r2SCAN+rVV10 run on a-Si3N4 with an areal density of 4.3 per nm² for NH2 and 4.3 per nm² for NH, reaction [C2H3O2]* + Ti(NMe2)4 → NMe2* + [C2H3O2]Ti(NMe2)3 (Ti(NMe2)4 = tetrakis(dimethylamido)titanium) at a full inhibitor layer of acetic acid (bound by AcOH + NH2* → C2H3O2* + NH3; 4.3 per nm²), less one molecule per cell,, 1.16 nm² cell (remark: one patch of a glass that a learned potential made; the slab has a lower form) finished: r‡(Ti–O) for the reacting atoms = 2.48 Å, r‡(N–Si) for the reacting atoms = 2.66 Å, r‡(Ti–N) for the reacting atoms = 2.10 Å, r‡(O–Si) for the reacting atoms = 1.75 Å